Calculated properties

Within r2SCAN molecular dynamics, a primary knock-on aluminum atom in Al₂O₃ (corundum phase, 190 atoms, 0 K, recoil atom 6-fold coordinated by O, initial velocity at ≈3° to [101̄0] and 37° to the vector toward a coordinating atom, along a line passing 0.6 Å from the Al atom 2.7 Å in front) (remark: not checked against measurements) is found to have an E_stored (relaxed defects, E_PKA = 88.7 eV) of 7.78 eV.

A primary knock-on nitrogen atom in Si₃N₄ (β-Si₃N₄, site off the C3 axes, CN = 3 (Si), 182-atom cell, T = 0 K, E_PKA = 29.7 eV, initial velocity ∥ [-0.5 1 -0.5 -0.02], 62° from a PKA→neighbor bond, impact parameter b = 0.0 Å to N at 4.8 Å along the path, one MD run) was studied in RPBE on r2SCAN geometries (remark: not checked against measurements), where its stored defect energy after relaxation equals 9.44 eV.

A primary knock-on carbon atom in C (space group Fd3̄m) (individual trajectory, 184-atom cell, T = 0 K, struck atom bound to 4 C atoms and given 32.6 eV of kinetic energy, directed about 3° from [100] and 52° from the direction of a bonding partner, C atom 3.5 Å forward along the recoil axis at a lateral offset of 0.2 Å) was studied in RPBE on r2SCAN geometries (remark: not checked against measurements; run without spin, though a magnetic state lies lower), where its stored defect energy after relaxation equals 18.24 eV.

A recoiling C atom in SiC (space group P63mc) (4H polytype, on one of the polytype's inequivalent sites, bonded to 4 Si, 192-atom cell at 0 K, kicked about 3° off [11-20], 36° from pointing at a bonded neighbour, on a line that passes 0.2 Å from the C atom 3.1 Å ahead, one trajectory after a recoil of 20.6 eV) was studied in RPBE on r2SCAN geometries (remark: not checked against measurements), where its stored defect energy after relaxation equals 9.75 eV.

A primary knock-on silicon atom in SiO₂ (low-quartz structure, supercell of 180 atoms at 0 K, struck atom bound to 4 O and launched with 29.7 eV along [-0.76 1 -0.24 0.7], 9° from the vector to a bonded atom, O at forward distance 1.6 Å and lateral offset 0.2 Å, one simulation) was studied in PBEsol on r2SCAN geometries (remark: not checked against measurements), where its stored defect energy after relaxation equals 8.46 eV.

A primary knock-on oxygen atom in HfO₂ (monoclinic baddeleyite structure, axes a < b < c, β = 99°, bonded to 4 Hf, 192-atom cell at 0 K, kicked along [1 0.07 0.37], 61° from pointing at a bonded neighbour, on a line that passes 0.9 Å from the O atom 2.8 Å ahead, one trajectory after a recoil of 27.1 eV) was studied in HSE06 on r2SCAN geometries (remark: not checked against measurements), where its stored defect energy after relaxation equals 5.28 eV.

A primary knock-on magnesium atom in MgO (space group Fm3̄m) (PKA coordinated by 6 O, 184-atom supercell, 0 K, recoil direction [0.39 -0.47 -1], 32° from the direction to a bonded neighbor, impact parameter 1.1 Å with the O atom 1.8 Å ahead, single trajectory, PKA energy 61.6 eV) was studied in r2SCAN (remark: not checked against measurements), where its stored defect energy after relaxation equals 9.42 eV.